rhombohedral Cu₃NiCr₈S₁₆ [R3m] by r2SCAN -> enthalpy of formation -0.9 eV per atom
BaMg2Al2N4 [Cm] by r2SCAN -> enthalpy of formation -1.2 eV per atom
orthorhombic La₃NiZn₃ [Imm2] by r2SCAN -> enthalpy of formation -0.3 eV per atom
tetragonal Mn₅CuGa₄ [P4/mmm] by r2SCAN -> enthalpy of formation -0.2 eV per atom
NaCaIrH6 [F-43m] by r2SCAN -> enthalpy of formation -0.6 eV per atom
orthorhombic NbMoC [Fdd2] by r2SCAN -> enthalpy of formation -0.4 eV per atom
Cd4ZnTe5 [R3m] by r2SCAN+rVV10 -> enthalpy of formation -0.5 eV per atom
defect chalcopyrite HgGa₂S₄ [I4̄] by r2SCAN+rVV10 -> enthalpy of formation -0.7 eV per atom
orthorhombic CrTeCl [Pmmn] by r2SCAN+rVV10 -> enthalpy of formation -0.9 eV per atom
InTeS [Pc] by r2SCAN+rVV10 -> enthalpy of formation -0.5 eV per atom
gamma-Mg₂GeO₄ by r2SCANh -> enthalpy of formation -2.6 eV per atom
AgCuF3 [P21/c] by r2SCAN+U+rVV10 -> enthalpy of formation -1.6 eV per atom